{"compound": "Sc6Se2Te7", "space_group": "C2/m", "method": "r²SCAN+rVV10", "directionally averaged hole effective mass (harmonic mean) [m0]": 0.313}
{"compound": "Si2N2O", "space_group": "Cmc21", "system": "-1% uniaxial strain along [100]", "method": "BLYP+D3", "directionally averaged hole effective mass (harmonic mean) [m0]": 2.286}